DFT results

r2SCAN, against HSE06's band edges predicts that fluorine at the oxygen position (F_O) in K2SnO2 [P-1, No. 2] has a dopant donor ionisation energy from the conduction-band edge of 1.06 eV and a depth of the defect's deepest level from the nearer band edge of 1.06 eV.
r2SCAN meta-GGA gives Chevrel-phase SnMo6Se8 a shear modulus G of 23 GPa and a Young's modulus of elasticity of 62 GPa.
r2SCAN meta-GGA gives Ca2MgO3 [P-3m1] a density ρ of 3.45 g/cc, an energy above the lowest-energy combination of other phases of 80 meV atom⁻¹ and a cohesive energy Ec of 5.46 eV/atom.
r2SCAN meta-GGA gives Ba2AlNbO6 [P63mc, No. 186] a formation enthalpy of -3.2 eV/atom.
r2SCAN meta-GGA predicts that a (10-1)-oriented surface of Co9Ga8Sb2 [P-1, No. 2] has a work function of 4.6 eV.
r2SCAN, against HSE06's band edges gives an interstitial hydrogen atom (H_i) in Na8TiSb4 [Fd-3m, No. 227] a donor ionisation energy (EC − ED) of 1.12 eV, an acceptor transition level relative to the valence band maximum of 0.53 eV, a depth of the defect's deepest level from the nearer band edge of 0.53 eV and a formation energy of H_i⁺ at the VBM relative to H2 gas of 0.91 eV.
r2SCAN meta-GGA predicts that Zr2GeSiSbTe [Pmm2] has a cell volume per atom of 21 A^3/atom.
r2SCAN meta-GGA predicts that Cu2MgZrO4 [P2/m, No. 10] has a formation enthalpy of -2.3 eV/atom.
r2SCAN+rVV10 predicts that InAlTeO6 [P312, No. 149] has a magnetic moment per atom of 0.0 Bohr magnetons per atom.
r2SCAN+rVV10 gives CsIn3Br6 [Pnnm] a computed E_gap of 1.8 eV.
r2SCAN meta-GGA gives a (131)-oriented surface of ScTaB3 [Cmcm, No. 63] a surface energy per unit area of 2.8 J m-2.
r2SCAN meta-GGA predicts that the (01-11) surface of Nd2O3 [P-3m1] has a surface energy per unit area of 0.9 J m-2.